DFT results

Q: What does HSE06@PBE give for the (10-11) surface of alpha-Al2O3 (R-3c) (4.0 Å film)?
A: The electron affinity is 3.28 eV.
In the lab, Al2O3 (amorphous) shows an electron affinity of 3 eV.

Q: What does DFT (r2SCAN) give for a (100) slab of PbSnSTe (Pmmn) (film thickness 8.7 Å)?
A: The electron affinity is 3.62 eV.

Task: estimate the DFT-PBE result for a (100) slab of PbSiGe$_2$ (Pmn2$_1$) (film thickness 8.4 Å).
Answer: electron affinity 4.40 eV

Task: estimate the SCAN result for a sheet of CeZrO2S2 (R3m) (1 layer) (remark: doubtful).
Answer: electron affinity 6.52 eV